Computed values

Within r²SCAN, Ga3Al3P2Sb4 [P3m1] ([11-20] axis strained uniaxially by -1.5%) (remark: without LO-TO splitting) is found to have a highest optical phonon frequency at Γ of 421 cm-1. Within vdW-DF3-opt1, Ta3ZrW2 [P4/mmm] (remark: without LO-TO splitting) is found to have a highest optical phonon frequency at Γ of 183 cm-1. LaInS2 [R-3m] was studied in WC (remark: without LO-TO splitting), where its highest optical phonon frequency at Γ equals 235 cm-1. HfZrTiN3 [P-6m2] was studied in PBEsol (remark: without LO-TO splitting), where its highest optical phonon frequency at Γ equals 673 cm-1. Within r²SCAN, In3GaP3As [Cm] (remark: without LO-TO splitting) is found to have a highest optical phonon frequency at Γ of 351 cm-1. Within r²SCAN, Pd5Ag3 [Cmmm] ([010] axis strained uniaxially by +1.6%) (remark: without LO-TO splitting) is found to have a highest optical phonon frequency at Γ of 201 cm-1. Within r²SCAN, Co2AlSi2 [P-3m1] (+0.75% biaxial strain in the (10-10) plane) (remark: without LO-TO splitting) is found to have a highest optical phonon frequency at Γ of 425 cm-1. Ca2RhCuN [P4/mmm] was studied in SG4 (remark: without LO-TO splitting), where its highest optical phonon frequency at Γ equals 827 cm-1. Within r²SCAN, Rh2PtGa [P4/mmm] (on the lattice of Rh2PtSn) (remark: without LO-TO splitting) is found to have a highest optical phonon frequency at Γ of 172 cm-1. Ra2MgSeO6 [Fm-3m] was studied in r²SCAN (remark: without LO-TO splitting), where its highest optical phonon frequency at Γ equals 622 cm-1. Ga4P2AsSb [P3m1] was studied in MACE-MPA-0 (machine-learned potential) (remark: without LO-TO splitting), where its highest optical phonon frequency at Γ equals 352 cm-1. Within PBEsol, TiSi3C4 [R3m] (remark: without LO-TO splitting) is found to have a highest optical phonon frequency at Γ of 856 cm-1. Within PET-OMat-S (machine-learned potential), SrMoF6 [P312] (remark: without LO-TO splitting) is found to have a highest optical phonon frequency at Γ of 585 cm-1. Within PET-MAD-S 1.6 (machine-learned potential), Nb3C2 [C2/m] (remark: without LO-TO splitting) is found to have a highest optical phonon frequency at Γ of 643 cm-1. Within r²SCAN, Li2InBS4 [I-4] (remark: without LO-TO splitting) is found to have a highest optical phonon frequency at Γ of 614 cm-1. Within PBEsol, CsNa2Bi [Pmmn] ([010] axis strained uniaxially by -1%) (remark: without LO-TO splitting) is found to have a highest optical phonon frequency at Γ of 178 cm-1. Within PBEsol, KHg2AlS4 [I222] (at p = 1.5 GPa) (remark: without LO-TO splitting) is found to have a highest optical phonon frequency at Γ of 444 cm-1. Within PET-OMat-S (machine-learned potential), Ti3ZnC [Pm-3m] (remark: without LO-TO splitting) is found to have a highest optical phonon frequency at Γ of 698 cm-1. Within vdW-DF2, SrRuTeO6 [P312] (at p = 5 GPa) (remark: without LO-TO splitting) is found to have a highest optical phonon frequency at Γ of 639 cm-1. Al3Ga2As5 [Imm2] was studied in PBEsol (remark: without LO-TO splitting), where its highest optical phonon frequency at Γ equals 360 cm-1. Within r²SCAN, ScMoV4 [F-43m] (lattice parameters set to ScMoCr4 values) (remark: without LO-TO splitting) is found to have a highest optical phonon frequency at Γ of 384 cm-1. MgLaSn [P4/nmm] was studied in MACE-MPA-0 (machine-learned potential) (remark: without LO-TO splitting), where its highest optical phonon frequency at Γ equals 220 cm-1. Within PBEsol, Al2In2PAs3 [C2/m] (under biaxial strain of +3.6% in the (001) plane, other dimensions fixed) (remark: without LO-TO splitting) is found to have a highest optical phonon frequency at Γ of 225 cm-1. In3AlSb2As2 [R3m] (under biaxial strain of +2.4% in the (0001) plane, other dimensions fixed) was studied in PBEsol (remark: without LO-TO splitting), where its highest optical phonon frequency at Γ equals 325 cm-1.